First-principles data

Task: estimate the HSE06 on r²SCAN geometries result for an O atom (bonded to 1 In and 2 Ga; 3.84 Å from the defect) at an O vacancy holding two H (charge +2; as one H on metal and a hydroxyl; the missing O was bonded to 1 In, 1 Ga and 1 Zn; nearest metals In at 2.0 Å, Ga at 2.0 Å, Zn at 2.5 Å, Zn at 2.9 Å and Ga at 2.9 Å) in amorphous InGaZnO4 (cooled at 3 K/ps) (remark: such values missed their lab check; a learned potential made the glass).
Answer: quadrupole coupling C_Q of ¹⁷O 3.63 MHz

Q: What does r²SCAN give for the vacancy-F pair (v_Si–F_O) in α-quartz SiO₂ (in the q = +1 charge state) (remark: such values missed their lab check; an unsure alignment)?
A: The initial-state O 1s binding-energy shift from the perfect crystal (one atom 2.3 Å from the defect's centre) is 3.94 eV, the initial-state O 1s binding-energy shift from the perfect crystal (one atom 2.7 Å from the defect's centre, the lower in value of 2 sorts there) is 1.67 eV, the initial-state O 1s binding-energy shift from the perfect crystal (one atom 2.7 Å from the defect's centre, the higher in value of 2 sorts there) is 2.03 eV, the initial-state O 1s binding-energy shift from the perfect crystal (one atom 2.8 Å from the defect's centre) is 1.17 eV, the initial-state O 1s binding-energy shift from the perfect crystal (one atom 3.0 Å from the defect's centre) is 1.29 eV and the initial-state O 1s binding-energy shift from the perfect crystal (one atom 3.1 Å from the defect's centre) is 1.29 eV.

Q: What does HSE06 give for an oxygen divacancy (v_O–v_O) in polar orthorhombic HfO₂ (Pca2₁, No. 29) (ground-state configuration in each charge state) (remark: not checked against measurements)?
A: The lowest principal value of the elastic dipole (positive if it expands the crystal) (charge -4, Fermi level at the valence band top) is -5.7 eV, the middle principal value of the elastic dipole (positive if it expands the crystal) (charge -4, Fermi level at the valence band top) is 14.8 eV and the highest principal value of the elastic dipole (positive if it expands the crystal) (charge -4, Fermi level at the valence band top) is 16.0 eV.

Q: What does harmonic transition-state theory on rev-vdW-DF2 give for *CH₃CHC(O)CHCCHCHCH + *O → *CH₃CHC(O)CHCCHCHC + *OH on Ru(0001) (remark: this method missed its lab check on barriers)?
A: The log10 of the forward rate constant in s⁻¹ (200 °C, per site at unit coverages) is -1.0, the log10 of the forward rate constant in s⁻¹ (300 °C, per site at unit coverages) is 1.5, the log10 of the forward rate constant in s⁻¹ (400 °C, per site at unit coverages) is 3.3 and the log10 of the backward rate constant in s⁻¹ (300 °C, per site at unit coverages) is 4.6.